fcc Ar (Fm-3m), -0.8% biaxial strain in the (111) plane by DFT (LDA) → electron effective mass 0.50 mₑ [measured: unstrained Ar (solid, Fm-3m): electron mass = 0.5 m_e (from Wannier series of Xe impurity, impurity exciton spectra)]
CClN (I4mm) by N12 (remark: doubtful) → electron effective mass 1.14 mₑ
C2H5N3O3 (Cc), at 2 GPa by HSE06+D3(BJ) → electron effective mass 2.05 mₑ
YTaO4 (Cmc21), -3% uniaxial strain along [001] by DFT-r2SCAN (remark: doubtful) → electron effective mass 1.71 mₑ
CuLi2IrH6 (P-3m1) by DFT (LDA) → electron effective mass 0.51 mₑ
Ga8P7Sb (I-42m), +1.6% biaxial strain in the (001) plane by DFT-r2SCAN → electron effective mass 0.35 mₑ
SnGe2O4 (Pmc21) by DFT-r2SCAN → electron effective mass 0.63 mₑ
Sc2NbSbO8 (Cmmm), on the lattice of Sc2BiSbO8 by r²SCAN+rVV10 → electron effective mass 0.83 mₑ
CsY2TlS4 (P-6m2) by WC → electron effective mass 0.72 mₑ
TlSeO2F (P21/m) by DFT-PBEsol (remark: doubtful) → electron effective mass 0.81 mₑ
CsNaInBi (R3m) by DFT-HSE06 → electron effective mass 0.33 mₑ
LiCdI3 (C2/m) by vdW-DF3-opt1 → electron effective mass 0.33 mₑ
Hg3Zn2S5 (I-4m2), +0.5% uniaxial strain along [001] by DFT-r2SCAN → electron effective mass 0.08 mₑ
TiMnO4 (P21/c) by DFT-PBEsol → electron effective mass 0.61 mₑ
Al2GeSe (I-42d), -1.6% biaxial strain in the (001) plane by MS1 → electron effective mass 0.34 mₑ
MgHgCdS3 (P3m1) by DFT-r2SCAN → electron effective mass 0.15 mₑ